Computed values

A surface Mo atom (bonded to H and 10 Mo, and to C of the adsorbate; 0.1 Å above the adsorbate-free surface's top heavy atom; one of 2 alike) beside reacted C2H4 (split into C2H2 (on Mo) and 2 × H (on Mo)) on Mo(110) (clean surface) (adsorbate coverage of 0.89 per nm²) was studied in r2SCAN ΔSCF on r2SCAN+rVV10 geometries (remark: other products may be lower), where its molybdenum 3d5/2 electron binding energy below the Fermi level after calibration against a single experimental peak equals 227.98 eV, its Mo 3d5/2 CLS relative to the substrate component equals 0.08 eV, its Mo 3d5/2 CLS in the initial-state approximation, relative to the substrate peak equals 0.20 eV and its final-state contribution to the Mo 3d5/2 core-level shift relative to the substrate peak equals -0.12 eV.
the reaction in which HF2⁻ cleaves the B–O bond of the borosilicate glass model fragment B(OH)F-OSi(OH)3 in an aqueous medium (associative pathway, 3 additional explicit waters, etchant concentration 1 mol/L) was studied in LC-ωPBE-D3(BJ)/SMD//B3LYP-D4 (remark: this method missed its lab check), where its G(reactant complex) − G(separated reactants) at 25 °C equals 11.1 kJ mol⁻¹, its activation free energy from the separated reactants to the first transition state (B–F bond formation) at 25 °C equals 31.2 kJ mol⁻¹, its Gibbs free energy change for forming the intermediate adduct from the separated reactants at 25 °C equals -23.3 kJ mol⁻¹, its Gibbs free energy ΔG at 25 °C of the second transition state, involving cleavage of the B–O bond and 2 hydrogen transfers, referenced to infinitely separated reactants equals 40.9 kJ mol⁻¹ and its ΔG(separated reactants → product complex) at 25 °C equals -39.6 kJ mol⁻¹.
the Mg(NCO) + Cl⁻ channel of DEA to gaseous MgCl(NCO) was studied in PBE0-D3(BJ)//ωB97X-D3(BJ) (remark: not checked against measurements), where its 0 K thermochemical threshold energy equals 1.10 eV.
the transition state of the gas-phase reaction Ru(C2H5)Cp(CO)2 + SiF(OSiH3)3 → RuCpF(CO)2 + Si(OSiH3)3(CH2CH3) (singlet path; second reactant: a molecular model of a fluoride; surface modeled: silica) was studied in ωB97X-D3(BJ), where its Si-C distance (forming bond) equals 1.89 angstrom and its MBO(Si···C) for the bond being formed equals 1.02.
Within PBE0-D3(BJ)//ωB97X-D3(BJ), the Si(SiH3) + Cl⁻ channel of DEA to gaseous Si(SiH3)Cl (remark: not checked against measurements) is found to have a 0 K thermochemical threshold energy of 0.76 eV.
Within r2SCAN+rVV10, a free-standing (001) film of 8 cation layers cut from monoclinic (P21/c) Hf0.5Zr0.5O2 (Hf and Zr in alternate planes, bare) (remark: the same calculation in HSE06 missed its lab check; the k-mesh can miss a band edge) is found to have an ionisation energy I from bulk Ev at the face with higher E_vac of 7.75 eV and a bulk-referenced IP of the surface with the lower vacuum energy of 7.58 eV.
Si diffusion via vacancies in vanadium aluminum carbide [P6_3/mmc, No. 194] (substituting for Al, as a complex with a vacant Al site) was studied in PBEsol on r2SCAN geometries (remark: not checked against measurements), where its binding energy of the solute–vacancy pair (positive values mean binding) equals 0.19 eV.
Within r2SCAN, an O atom (neighbours Ga at 1.83 Å (which has 4 O), Zn at 2.02 Å (4 O), In at 2.22 Å (5 O), In at 2.41 Å (6 O); 3.08 Å from the defect) at an O vacancy (charge +2; the missing O was bonded to 2 In, 1 Ga and 1 Zn; nearest metals Zn at 2.1 Å, In at 2.5 Å, In at 2.5 Å, Ga at 2.7 Å and In at 3.5 Å) in amorphous oxide with a metal composition of In:Ga:Zn = 3:1:1 (remark: not checked against measurements; a learned potential made the glass; includes a lasting rearrangement of the glass; without the cell's charged background, about 0.2 eV higher per unit of positive charge; with the core hole its sign may differ) is found to have a ΔEB(O 1s, initial state) with respect to the pristine-film O average of 0.28 eV and a defect-induced initial-state shift in the O 1s binding energy of the same atom of 0.68 eV.
The reaction N-H* + AlMe2(OiPr) → N-AlMe(OiPr)* + CH4 (first ligand exchange) on (101) face of low cristobalite (SiO2) carrying 4.9 NH2 per nm² (slab model with a 1.63 nm² lateral cell) was studied in ωB97M-V//r2SCAN+rVV10 (remark: r2SCAN+rVV10 missed its lab check on barriers; the surface is metastable, as it has a lower form), where its activation energy from the adsorbed state equals 1.45 eV, its transition state energy with respect to the isolated reactants equals -0.17 eV and its energy barrier of the reverse surface reaction, from adsorbed products equals 2.22 eV.
Within transition-state theory on optB88-vdW//r2SCAN+rVV10, the reaction O-H* + APTES → O-Si(OEt)2(C3H8N)* + EtOH (APTES = (3-aminopropyl)triethoxysilane) on amorphous HfO2 with 6.7×10¹⁴ OH/cm² (A = 1.19 nm², P = 10 Pa) (remark: r2SCAN+rVV10 missed its lab check on sticking probabilities; one patch of a glass that a learned potential made; with estimated vibrations) is found to have an Arrhenius activation energy for reaction from the adsorbed state (250 °C) of 0.93 eV, a common logarithm of the forward reaction rate coefficient (per second, from the adsorbed state) at 250 °C of 2.8, a log10 of the backward rate constant (s⁻¹) at 250 °C of 1.5 and a log10 of the fraction of impinging molecules that react at 250 °C of 0.0.
Within r2SCAN+rVV10, the etch step *Ru + *Br → RuBr(g) (the Ru is an adatom, and takes Br from the terrace) on Br-covered Ru(0001) (1.0 Br atoms per nm² on the terrace) (periodic surface cell, 1.01 nm² in area) (remark: not checked against measurements; the open-shell product is less sure) is found to have a ΔE_rxn including desorption of the products of 5.77 eV and a ΔE_des of the volatile product from its most stable adsorbed configuration located of 5.51 eV.
Within r2SCAN, a pair made of the O interstitial and substitutional C in silicon (charge 0, Cs symmetry, local vibrational mode: the 3rd highest of 5) is found to have a fractional contribution of the defect's carbon atom to the kinetic energy of the mode of 0.72, a squared amplitude of the normalized mass-weighted eigenvector on a Si atom 1.61 Å from the defect O of 0.15, a squared amplitude of the normalized mass-weighted eigenvector on a Si atom 1.97 Å from the defect C of 0.04, a squared amplitude of the normalized mass-weighted eigenvector on a Si atom 1.63 Å from the defect O of 0.03 and a vibration angle of the defect's C atom from a ⟨100⟩ direction of 9 degrees.